{"formula": "HfZrO4", "sg": "P-1", "case": "(1-11) surface", "xc": "DFT-r2SCAN", "ionization potential [eV]": 6.87}
{"formula": "InTaO₃", "sg": "C2/m", "case": "(001) slab", "xc": "DFT-r2SCAN", "ionization potential [eV]": 5.23}
{"formula": "CuPtSbS₃", "sg": "P2₁2₁2₁", "case": "(001) slab", "xc": "DFT-r2SCAN", "ionization potential [eV]": 5.19}
{"formula": "BiGaO₃", "sg": "Pcca", "case": "(010) slab", "xc": "r2SCAN+rVV10", "ionization potential [eV]": 4.89}